Compound  Symmetry  Case  Theory  Remark  Result
SrMg6Al2  P4/mmm, #123  under biaxial strain of +1.5% in the (001) plane  vdW-DF-cx  -  avg. in-plane stress (+ = tension) 0.806 GPa
Hf2Co3Fe  R-3m, #166  -  SevenNet-l3i5 (machine-learned potential)  -  lowest zone-centre optic mode frequency (negative when imaginary) 100.5 1/cm
C14H18Ag2Cl4N2  C2/m, #12  under biaxial strain of +1.5% in the (001) plane  HISS  -  theoretical bandgap energy 1.78 eV
Bi2SnGeSb2Te8  Pm, #6  -  vdW-DF2  doubtful: it includes the strain energy of another functional's geometry  E_form -0.08 eV per atom
CaLaIrCo  Amm2, #38  -  DFT-PBEsol  -  crystal density 7.805 g/cc; average nearest-neighbor distance 2.600 Å; lattice parameter along the a axis 4.214 Å; cell parameter along the b axis 4.293 Å; c 10.12 Å; ⟨d_NN⟩ (Co site, 2-fold coordination) 2.308 Å
Cr2Co3  I4/mmm, #139  -  DFT-PBEsol  -  electronic DOS in a window of about ±0.2 eV centered on the Fermi energy 1.198 states/eV per atom; spin polarization P close to the Fermi level -18.28 %
TaSeS  R3m, #160  R3m ordering, 15% unlike pairs  r2SCAN+D3(BJ)  -  lattice parameter along the a axis 3.384 Å; c 75.15 Å; crystal density 7.808 g/cc; average nearest-neighbor distance 2.530 Å
Li2AgF3  P-3m1, #164  pressurized to 1.5 GPa  DFT (LDA)  -  median photon energy hν for optical transitions 8.356 eV